Calculated properties

r2SCAN meta-GGA predicts that Pt1 Zr2 (space group I4/mcm) has a number of 4d electrons per zirconium atom in filled states of 3.0, a Zr 4d-band center vs. E$_{F}$ (occupied states) of -1.60 eV, a number of 5d electrons per platinum atom in filled states of 8.8 and a Pt 5d-band center vs. E$_{F}$ (occupied states) of -4.20 eV. r²SCAN+U gives nickel(II) metaborate (NiB$_{2}$O$_{4}$) (space group C2/c) a number of 3d electrons per nickel atom in filled states of 8.2, a barycentre of the filled part of the Ni 3d band referenced to the valence band edge E$_{v}$ of -2.49 eV, a number of 2p electrons per boron atom in filled states of 1.0, a barycentre of the filled part of the B 2p band referenced to the valence band edge E$_{v}$ of -5.78 eV, a number of 2p electrons per oxygen atom in filled states of 5.0 and a barycentre of the filled part of the O 2p band referenced to the valence band edge E$_{v}$ of -3.77 eV. r²SCAN+rVV10 predicts that Ba1 La1 Mn1 Se3 (space group Cmcm) has a magnetic moment of 0.7 μB/atom. r²SCAN+rVV10 predicts that Am1 Co1 Fr1 Se3 (space group Cmcm) has a theoretical band-gap energy (incl. SOC) of 0.00 eV. r2SCAN meta-GGA gives Ge2 K3 O7 Sc1 (space group P6$_{3}$/mmc) a number of 4p electrons per germanium atom in filled states of 1.0, a barycentre of the filled part of the Ge 4p band referenced to the valence band edge E$_{v}$ of -3.67 eV, a number of 2p electrons per oxygen atom in filled states of 5.1 and a barycentre of the filled part of the O 2p band referenced to the valence band edge E$_{v}$ of -1.87 eV. r²SCAN+U predicts that Mn6 Na1 O24 P7 (space group P2$_{1}$/m) has a hole eff. mass (8° from c) of 1.9 m₀ and a m* of holes at 8° from the normal to (100) of 7.9 m₀. r2SCAN meta-GGA gives Mg1 Pd12 Y3 (space group P4/mmm) an unscreened Drude plasma energy of 4.13 eV, an unscreened plasma energy (minimum over polarisation directions) of 3.58 eV, a position of the lowest plasmon resonance of 9.27 eV, a solar absorptance at zero transmittance of 48 %, a luminous transmittance of a 10 nm thick film of 21 % and a hyperbolic window width of 0.00 eV. r2SCAN meta-GGA gives Ag3O2(CO3)2 (space group P21/c) a 46 component of the elastic stiffness tensor in Voigt notation of 6.2 GPa. r2SCAN meta-GGA gives CaAg2P4O12 (space group P4/nbm) a 11 component of the elastic stiffness tensor in Voigt notation of 117 GPa, a 12 component of the elastic stiffness tensor in Voigt notation of 76.7 GPa, a 13 component of the elastic stiffness tensor in Voigt notation of 56.8 GPa, a 33 component of the elastic stiffness tensor in Voigt notation of 131 GPa, a 44 component of the elastic stiffness tensor in Voigt notation of 25.2 GPa and a 66 component of the elastic stiffness tensor in Voigt notation of 54.3 GPa. r2SCAN meta-GGA gives B4 Cu1 La2 Ni4 (space group C2/m) a R(450 nm) of 47 %, a R(550 nm) of 49 %, a R(633 nm) of 51 % and a R(650 nm) of 51 %. r2SCAN meta-GGA predicts that Al1 Ir2 Sc1 (space group P4/mmm) has a partial DOS of Sc 3d states at E$_{F}$ per eV and Sc atom of 0.061, a partial DOS of Ir 5d states at E$_{F}$ per eV and Ir atom of 0.30 and a partial DOS of Al 3p states at E$_{F}$ per eV and Al atom of 0.071. r2SCAN meta-GGA gives Al8 Mn4 Pr1 (space group I4/mmm) a plasma frequency ω$_{p}$ of 2.60 eV, a root-mean-square Fermi velocity of 3.59 ×10⁵ m/s, a ρλ of 27.4 ×10⁻¹⁶ Ω m², a lowest plasma frequency ω$_{p}$ of 2.42 eV, a maximum plasma frequency of 2.93 eV and a resistivity × MFP along the best axis of 21.5 ×10⁻¹⁶ Ω m². r2SCAN meta-GGA predicts that Ag2 Cl6 Li1 Sb1 (space group R3) has an electron effective mass m$_{n}$* (density of states) of 2.4 m₀, an effective density of states in the conduction band at 300 K of 9.3e+19 cm⁻³, a ΔE to next CB of 0.13 eV, a valence-band hole effective mass of 5.1 m₀, a valence-band density-of-states effective mass of 13 m₀ and an effective density of states in the valence band at 300 K of 1.2e+21 cm⁻³. r2SCAN meta-GGA gives Cu6GeNbS8 (space group P63mc) a number of 3p electrons per sulfur atom in filled states of 4.7 and a S 3p-band center vs. E$_{F}$ (occupied states) of -3.70 eV. r²SCAN+rVV10 gives Sn2ClF3 (space group P21/m) an electron effective mass m$_{n}$* (density of states) of 1.0 m₀, an effective density of states in the conduction band at 300 K of 2.5e+19 cm⁻³, a ΔE to next CB of 0.24 eV, a valence-band hole effective mass of 1.1 m₀, a valence-band density-of-states effective mass of 2.4 m₀ and an effective density of states in the valence band at 300 K of 9.2e+19 cm⁻³. r2SCAN meta-GGA predicts that C3 Cr6 N1 (space group R3) has a magnetic moment of 0.3 μB/atom. r²SCAN+U gives Co1 F4 Ni1 (space group Cmmm) an incompressibility of 120 GPa. r²SCAN with spin–orbit coupling predicts that calcium hydroxybromide (Ca(OH)Br) (space group C2/m) has a valence-band spin-splitting energy of 0.00 meV, a linear spin-splitting coefficient for holes of 0.00 eV Å, a CB spin splitting of 0.00 meV and a spin-splitting coefficient α for conduction electrons of 0.00 eV Å. r2SCAN meta-GGA predicts that Rh4 Y1 Zr3 (space group R$\bar{3}$m) has a modulus of rigidity of 42.8 GPa, an E of 115 GPa, a Poisson ratio of 0.34, a ρ$_{calc}$ of 8.52 g/cm^3, an incompressibility K of 109 GPa and a universal anisotropy index (5G_V/G$_{R}$ + K$_{V}$/K$_{R}$ − 6) of 0.73. r²SCAN+U gives Mn5V4O12 (space group C2/c) a formation energy from the elements of -2.3 eV atom⁻¹. r2SCAN meta-GGA predicts that B2 Hf1 Mn4 (space group Cmmm) has a Fermi-level density of states g(E$_{F}$) in the presence of SOC of 0.40 per eV per atom and an atomisation energy per atom including spin-orbit effects of 4.82 eV atom⁻¹. r2SCAN meta-GGA predicts that La2CrO2Se2 (space group P-1) has a hole effective mass m$_{h}$* at 3° from [100] of 1.1 m₀, a hole mass along an axis tilted 19° from [01$\bar{1}$] of 12 m₀ and a hole mass along an axis tilted 12° from [1$\bar{1}$$\bar{1}$] of 16 m₀. r2SCAN meta-GGA gives In1 Mg4 Rh5 (space group P4/mmm) a theoretical VBM–CBM gap of 0.0 eV. r²SCAN+rVV10 predicts that Cl6 Hg3 Np1 Se2 (space group C2/m) has a Np magnetic moment of 2.86 μB.